DFT results

Crystal & System & Theory & Remark & Result \\
\hline
dissociation of adsorbed H2O into adsorbed OH and H on the O-covered, Al-terminated RuAl(100) surface (20.5 O nm⁻²) & cell cross-section 1.07 nm^2 & harmonic transition-state theory on rev-vdW-DF2 & this method missed its lab check on clean surfaces' barriers; the surface itself rearranges; the layer has a lower arrangement that the search missed; the barrier may be too high, as the path starts above the reactants' lowest state; the layer rearranges into a higher form than its reference, and a lower one may exist; may include a further rebuilding of the surface & log10(k_f/s⁻¹) at 200 °C -8.4; log10(k_f/s⁻¹) at 300 °C -4.6; log10(k_f/s⁻¹) at 400 °C -1.9 \\
Al(CH3)2* + RuCl4* → Al(CH3)2Cl* + RuCl3* on Ru(0001) & - & harmonic transition-state theory on RPBE//rev-vdW-DF2 & only an estimate, as no saddle converged & log10 of the forward rate coefficient in s⁻¹ per surface site at 200 °C, for unit coverages of the reactants 5.6; log10 of the forward rate coefficient in s⁻¹ per surface site at 300 °C, for unit coverages of the reactants 6.8; log10 of the forward rate coefficient in s⁻¹ per surface site at 400 °C, for unit coverages of the reactants 7.7; log10(k_rev/s⁻¹) at 300 °C, per site at unit coverages 10.4 \\
decomposition of SiI2N(CH3)2* into N(CH3)2* + SiI2* on the Si-terminated (021) facet of TiSi2 in the C49 structure (cell axes a < c < b) & - & harmonic transition-state theory on optB88-vdW//rev-vdW-DF2 & the same calculation in rev-vdW-DF2 missed its lab check on barriers; the saddle has no imaginary mode on a rigid slab; further bonds break past the saddle & log10(k_f/s⁻¹) at 200 °C 9.8; log10(k_f/s⁻¹) at 300 °C 10.4; log10(k_f/s⁻¹) at 400 °C 10.8 \\
fluorine transfer to the surface (MoF6* → MoF5* + F*) on tetragonal MoSi2(112) with Si termination and an initial F adatom density of 9.7 nm⁻² & cell cross-section 1.24 nm^2 & harmonic transition-state theory on optB88-vdW//rev-vdW-DF2 & the same calculation in rev-vdW-DF2 missed its lab check on clean surfaces' barriers; the surface itself rearranges; the layer rearranges into a higher form than its reference, and a lower one may exist; an adsorbed state may be short-lived; the barrier may be too high, as the path starts above the reactants' lowest state; may include a further rebuilding of the surface & log10(k_f/s⁻¹) at 200 °C 9.7; log10(k_f/s⁻¹) at 300 °C 10.2; log10(k_f/s⁻¹) at 400 °C 10.6 \\
Al(CH3)3(ads) → Al(CH3)2(ads) + CH3(ads) on Al3Sc(111) (Al/Sc termination, Al precoverage 16.4 nm⁻²) & cell cross-section 1.16 nm^2 & harmonic transition-state theory on r2SCAN+rVV10//rev-vdW-DF2 & the same calculation in rev-vdW-DF2 missed its lab check on clean surfaces' barriers; the surface itself rearranges; an adsorbed state may be short-lived; only an estimate, as no saddle converged & log10(k_f/s⁻¹) at 200 °C 12.2; log10(k_f/s⁻¹) at 300 °C 12.3; log10(k_f/s⁻¹) at 400 °C 12.4 \\
*CH3CHC → *CH2CHC + *H on TaSi2(10-12) (Si-terminated) & - & harmonic transition-state theory on optB88-vdW//rev-vdW-DF2 & the same calculation in rev-vdW-DF2 missed its lab check on barriers & log10(k_f/s⁻¹) at 200 °C 4.0; log10(k_f/s⁻¹) at 300 °C 5.5; log10(k_f/s⁻¹) at 400 °C 6.6 \\
reaction Ir(acac)(CO)2* + O* → Ir(CH3C(O)CC(CH3)O)(CO)2* + OH* on Ir(111) precovered with 5.0 O per nm² & 1.61 nm² cell, acac: acetylacetonate & harmonic transition-state theory on rev-vdW-DF2 & this method missed its lab check on clean surfaces' barriers; may be too fast, as any rise to the separated fragments isn't counted & log10 of the forward rate coefficient in s⁻¹ per surface site at 200 °C, for unit coverages of the reactants -5.4; log10 of the forward rate coefficient in s⁻¹ per surface site at 300 °C, for unit coverages of the reactants -2.4; log10 of the forward rate coefficient in s⁻¹ per surface site at 400 °C, for unit coverages of the reactants -0.3 \\
the reaction Mo((CH3)3CN)2(N(CH3)2)2* → Mo((CH3)3CN)(N(CH3)2)2* + (CH3)3CN* on Mo(110) precovered with 2.3 (CH3)3CN per nm² & 1.75 nm² cell & harmonic transition-state theory on optB88-vdW//rev-vdW-DF2 & the same calculation in rev-vdW-DF2 missed its lab check on clean surfaces' barriers; may be too fast, as any rise to the separated fragments isn't counted & log10(k_f/s⁻¹) at 200 °C 3.6; log10(k_f/s⁻¹) at 300 °C 5.1; log10(k_f/s⁻¹) at 400 °C 6.2; log10 of the reactive sticking probability at 300 °C, assuming no blocking by the layer -4.0 \\